Relaxed structures from a DFT study of the recoil ejection of O from the surface of initially bare TiN(100), then modified (N replaced by 2 O: 11.2 per nm²)

They can include metastable forms, forms that only their symmetry keeps from distorting, and reference structures, such as a clean host or a free molecule. Many lattices were held, and may come from another functional. Learned potentials proposed many of the starting structures, and made any amorphous part.

A slab (24 N, 16 O and 32 Ti atoms), relaxed in r2SCAN with the first 32 atoms held:
72
Lattice="8.4487 0 0 0 8.4487 0 0 0 22.5" pbc="T T F"
N 0 0 2
Ti 2.112 0 2
N 4.224 0 2
Ti 6.337 0 2
Ti 0 2.112 2
N 2.112 2.112 2
Ti 4.224 2.112 2
N 6.337 2.112 2
N 0 4.224 2
Ti 2.112 4.224 2
N 4.224 4.224 2
Ti 6.337 4.224 2
Ti 0 6.337 2
N 2.112 6.337 2
Ti 4.224 6.337 2
N 6.337 6.337 2
Ti 0 0 4.112
N 2.112 0 4.112
Ti 4.224 0 4.112
N 6.337 0 4.112
N 0 2.112 4.112
Ti 2.112 2.112 4.112
N 4.224 2.112 4.112
Ti 6.337 2.112 4.112
Ti 0 4.224 4.112
N 2.112 4.224 4.112
Ti 4.224 4.224 4.112
N 6.337 4.224 4.112
N 0 6.337 4.112
Ti 2.112 6.337 4.112
N 4.224 6.337 4.112
Ti 6.337 6.337 4.112
N 0 0 6.247
N 4.223 -0.001 6.214
N 2.107 2.115 6.18
N 6.333 2.108 6.181
N 0.001 4.224 6.215
N 4.229 4.223 6.246
N 2.115 6.337 6.2
N 6.34 6.334 6.202
Ti 6.313 0.001 6.3
Ti 4.225 2.087 6.258
Ti 8.447 2.137 6.262
Ti 2.091 4.22 6.3
Ti 6.36 4.228 6.264
Ti 0.009 6.316 6.325
Ti 4.231 6.355 6.325
Ti 2.134 8.445 6.259
Ti 0.012 0.011 8.326
O 6.412 0.039 8.267
O 1.986 0.132 8.322
O 8.38 2.046 8.305
O 4.16 2.187 8.291
O 6.227 4.086 8.337
O 2.197 4.168 8.267
Ti 4.258 4.216 8.325
O 4.213 6.237 8.29
O 0.017 6.436 8.291
Ti 3.094 1.161 9.374
Ti 7.353 3.091 9.409
Ti 6.233 0.097 10.077
Ti 2.051 4.108 10.074
Ti 0.147 6.318 10.107
Ti 4.213 6.398 10.11
O 0.035 4.333 10.296
O 3.921 4.518 10.329
O 8.119 8.135 10.336
O 4.199 8.412 10.271
O 6.446 1.938 10.464
O 2.19 2.29 10.47
O 1.94 6.126 10.478
O 5.986 6.633 10.547
